Compound, Case, Method, Remark, Perpendicular separation of neighbouring atomic planes across the gap between layers 1 and 2 from the bottom [Å], Perpendicular separation of neighbouring atomic planes across the gap between layers 2 and 3 from the bottom [Å]
3-layer stack of α-In2Se3-type In2S3 (fourfold side up) in AcBbA BaCcB CbAaC stacking, "stacking written from the bottom layer up, anion sites capitalized", r2SCAN+rVV10, "rough, as the gap is nearly or fully closed", 3.016, 3.019